Computed values

tungstenite (WS<sub>2</sub>) (space group P6<sub>3</sub>/mmc, No. 194), nearest-neighbor N<sub>S</sub>–Cl<sub>S</sub> pair, 2H polytype, lattice parameters from experiment, C3v defect in the 0 charge state by RPBE => mean N–W distance (defect N to 3 W neighbours) 2.011 angstrom